DFT results

Mo6AlIr in Pm-3, 1:1 superlattice by PET-MAD-S 1.6 (machine-learned potential) → bulk modulus 198 GPa